Computed values

LAK on r2SCAN geometries predicts that a Zn atom (bonded to 4 O at 1.89 to 2.18 Å) in low-density a-InGaZnO4 model with ρ = 5.24 g·cm⁻³ (defect-free, melt-quenched sample 3) (remark: such values missed their lab check; a learned potential made the glass) has a quadrupole coupling C_Q of ⁶⁷Zn of 28.6 MHz.
HSE06 on r2SCAN geometries gives a Zn atom (bonded to 5 O; 2.96 Å from the defect) at interstitial H (charge -1; as H on metal; nearest metals In at 1.9 Å, In at 1.9 Å, In at 2.8 Å, Zn at 3.0 Å and Zn at 3.2 Å) in amorphous phase of In-Ga-Zn-O with 5:1:6 cation stoichiometry (remark: such values missed their lab check; a learned potential made the glass; usually not the lowest form at this charge; the sign means little, as η is near 1) a quadrupole coupling C_Q of ⁶⁷Zn of -10.9 MHz.
LAK on r2SCAN geometries predicts that a Zn atom (bonded to 3 O; to 4 O without the defect; 1.68 Å from the defect) at an O vacancy (charge 0; the missing O was bonded to 1 In and 3 Zn; nearest metals Zn at 1.7 Å, In at 1.9 Å, Zn at 1.9 Å, Zn at 2.2 Å and Zn at 3.0 Å) in amorphous In-Zn oxide (In:Zn = 1:3) (remark: such values missed their lab check; a learned potential made the glass; it may ionize in a larger cell) has a quadrupole coupling C_Q of ⁶⁷Zn of 16.9 MHz.
HSE06 on r2SCAN geometries predicts that a Zn atom (bonded to 4 O; 3.15 Å from the defect) at an O vacancy (charge 0; the missing O was bonded to 4 In; nearest metals In at 1.9 Å, In at 2.2 Å, In at 2.6 Å, In at 2.7 Å and Zn at 3.2 Å) in amorphous phase of In-Ga-Zn-O with 2:1:1 cation stoichiometry (remark: such values missed their lab check; a learned potential made the glass; the sign means little, as η is near 1) has a quadrupole coupling C_Q of ⁶⁷Zn of 27.8 MHz.
r2SCAN gives a Zn atom (bonded to 5 O; 2.42 Å from the defect) at interstitial H (charge +1; as a hydroxyl; nearest metals Zn at 2.4 Å, Zn at 2.5 Å, Zn at 2.7 Å, Ga at 2.9 Å and In at 2.9 Å) in amorphous phase of In-Ga-Zn-O with 1:3:6 cation stoichiometry (remark: such values missed their lab check; a learned potential made the glass) a quadrupole coupling C_Q of ⁶⁷Zn of -21.6 MHz and a field-gradient asymmetry η of 0.29.
r2SCAN gives a Zn atom (bonded to 4 O; 2.71 Å from the defect) at interstitial H (charge -1; as a hydroxyl; nearest metals In at 2.6 Å, Zn at 2.7 Å, In at 2.8 Å, Zn at 2.8 Å and Zn at 2.9 Å) in amorphous In-Zn oxide (In:Zn = 1:2) (remark: such values missed their lab check; a learned potential made the glass; metals trap two of the electrons, and in HSE06 such forms are almost never as stable as charge +1; includes a lasting rearrangement of the glass) a quadrupole coupling C_Q of ⁶⁷Zn of 7.3 MHz and a field-gradient asymmetry η of 0.45.
r2SCAN gives a Zn atom (bonded to 4 O; 3.30 Å from the defect) at an O vacancy holding one H (charge -1; as H on metal; the missing O was bonded to 2 In and 2 Zn; nearest metals In at 1.7 Å, Zn at 1.9 Å, Zn at 2.0 Å, Zn at 2.6 Å and Zn at 3.3 Å) in amorphous phase of In-Ga-Zn-O with 1:1:2 cation stoichiometry (remark: such values missed their lab check; a learned potential made the glass; it may ionize in a larger cell; metals trap two of the electrons, and in HSE06 such forms are almost never as stable as charge +1; includes a lasting rearrangement of the glass) a quadrupole coupling C_Q of ⁶⁷Zn of -9.1 MHz and a field-gradient asymmetry η of 0.47.
r2SCAN gives a Zn atom (bonded to 4 O; 3.44 Å from the defect) at an O vacancy holding one H (charge -1; as H on metal; the missing O was bonded to 4 Zn; nearest metals Zn at 1.8 Å, Zn at 1.9 Å, Zn at 2.2 Å, Zn at 2.8 Å and Zn at 3.4 Å) in a-In-Zn-O (cation ratio In:Zn = 1:5) (remark: such values missed their lab check; a learned potential made the glass; it may ionize in a larger cell; metals trap two of the electrons, and in HSE06 such forms are almost never as stable as charge +1) a quadrupole coupling C_Q of ⁶⁷Zn of 22.4 MHz and a field-gradient asymmetry η of 0.60.
r2SCAN with semicore states gives a Zn atom (bonded to 5 O at 1.95 to 2.22 Å) in amorphous In-Ga-Zn oxide (In:Ga:Zn = 1:1:4) (defect-free, quenched sample 2) (remark: such values missed their lab check; a learned potential made the glass) a quadrupole coupling C_Q of ⁶⁷Zn of -11.3 MHz.
r2SCAN with semicore states predicts that a Zn atom (bonded to 4 O at 1.87 to 2.08 Å) in a-In-Zn-O (cation ratio In:Zn = 5:1) (defect-free, melt-quenched sample 2) (remark: such values missed their lab check; a learned potential made the glass; the sign means little, as η is near 1) has a quadrupole coupling C_Q of ⁶⁷Zn of -24.8 MHz.
LAK on r2SCAN geometries gives a Zn atom (neighbours O at 1.96, 1.97 and 2.01 Å; H at 1.75 Å; nearest metal Zn at 2.74 Å; 1.75 Å from the defect) at an O vacancy holding one H (charge +1; as H on metal; the missing O was bonded to 1 In and 3 Zn; nearest metals Zn at 1.9 Å, Zn at 2.0 Å, Zn at 2.2 Å, In at 2.4 Å and Zn at 3.0 Å) in amorphous In-Zn oxide (In:Zn = 1:1) (remark: such values missed their lab check; a learned potential made the glass) a quadrupole coupling C_Q of ⁶⁷Zn of 25.1 MHz and a field-gradient asymmetry η of 0.62.
r2SCAN predicts that a Zn atom (bonded to 5 O; 2.34 Å from the defect) at an O vacancy holding two H (charge +2; as one H on metal and a hydroxyl; the missing O was bonded to 2 In, 1 Ga and 1 Zn; nearest metals In at 2.1 Å, Zn at 2.2 Å, In at 2.2 Å, Ga at 2.4 Å and Ga at 3.7 Å) in amorphous phase of In-Ga-Zn-O with 10:1:1 cation stoichiometry (remark: such values missed their lab check; a learned potential made the glass) has a quadrupole coupling C_Q of ⁶⁷Zn of 10.7 MHz and a field-gradient asymmetry η of 0.82.
LAK on r2SCAN geometries gives a Zn atom (bonded to 4 O; 3.41 Å from the defect) at an O vacancy holding one H (charge -1; as H on metal; the missing O was bonded to 2 Ga and 2 Zn; nearest metals Ga at 1.1 Å, Ga at 1.7 Å, Zn at 2.5 Å, Ga at 3.2 Å and Zn at 3.4 Å) in a-Ga-Zn-O (cation ratio Ga:Zn = 2:1) (remark: such values missed their lab check; a learned potential made the glass; metals trap two of the electrons, and in HSE06 such forms are almost never as stable as charge +1; includes a lasting rearrangement of the glass) a quadrupole coupling C_Q of ⁶⁷Zn of -30.2 MHz.
r2SCAN gives a Zn atom (bonded to 4 O; 2.97 Å from the defect) at interstitial H (charge -1; as a hydroxyl; nearest metals Zn at 2.4 Å, Ga at 2.5 Å, Zn at 3.0 Å, In at 3.2 Å and Ga at 3.3 Å) in amorphous phase of In-Ga-Zn-O with 4:2:3 cation stoichiometry (remark: such values missed their lab check; a learned potential made the glass; it may ionize in a larger cell; metals trap two of the electrons, and in HSE06 such forms are almost never as stable as charge +1; includes a lasting rearrangement of the glass) a quadrupole coupling C_Q of ⁶⁷Zn of 31.0 MHz and a field-gradient asymmetry η of 0.30.
HSE06 on r2SCAN geometries predicts that a Zn atom (neighbours O at 1.89, 1.93, 2.05 and 2.19 Å; nearest metal In at 3.12 Å; 2.07 Å from the defect) at an O vacancy (charge +2; the missing O was bonded to 2 In, 1 Ga and 1 Zn; nearest metals Zn at 2.1 Å, In at 2.4 Å, Ga at 2.5 Å, In at 2.7 Å and Zn at 3.3 Å) in amorphous phase of In-Ga-Zn-O with 3:1:1 cation stoichiometry (remark: such values missed their lab check; a learned potential made the glass; includes a lasting rearrangement of the glass; the sign means little, as η is near 1) has a quadrupole coupling C_Q of ⁶⁷Zn of 40.9 MHz and a field-gradient asymmetry η of 0.91.
HSE06 on r2SCAN geometries gives a Zn atom (bonded to 4 O; 2.57 Å from the defect) at interstitial H (charge +1; as a hydroxyl; nearest metals Ga at 2.3 Å, Zn at 2.6 Å, Ga at 2.7 Å, Zn at 2.9 Å and Zn at 3.1 Å) in amorphous Ga-Zn oxide (Ga:Zn = 1:5) (remark: such values missed their lab check; a learned potential made the glass) a quadrupole coupling C_Q of ⁶⁷Zn of 19.7 MHz.